First-principles data

a short-circuited Nb(110)/wurtzite GaN(0001)/Nb(110) capacitor (8 cation planes thick, bcc Nb strained to fit the film, single domain, planes counted from the interface that the polarization points away from) was studied in r²SCAN+rVV10 (remark: not checked against measurements; an electrode reconstructed; an interface reacted), where its average cation charge from Bader analysis in cation layer 1 equals 0.84 e, its average cation charge from Bader analysis in cation layer 2 equals 1.62 e, its average cation charge from Bader analysis in cation layer 3 equals 1.62 e, its average cation charge from Bader analysis in cation layer 4 equals 1.62 e, its average cation charge from Bader analysis in cation layer 5 equals 1.62 e and its average cation charge from Bader analysis in cation layer 6 equals 1.62 e.

the Re/o-HfO2/Re stack in short circuit ((111)-oriented Pca2_1 film, (0001)-oriented metal) (6 cation planes thick, hcp Re strained to fit the film, abrupt single-domain model, polarization counted from cubic fluorite, planes counted from the interface that the polarization points away from) was studied in r²SCAN+rVV10 (remark: not checked against measurements), where its average cation charge from Bader analysis in cation layer 1 equals 2.57 e, its average cation charge from Bader analysis in cation layer 2 equals 2.66 e, its average cation charge from Bader analysis in cation layer 3 equals 2.66 e, its average cation charge from Bader analysis in cation layer 4 equals 2.66 e, its average cation charge from Bader analysis in cation layer 5 equals 2.66 e and its average cation charge from Bader analysis in cation layer 6 equals 2.51 e.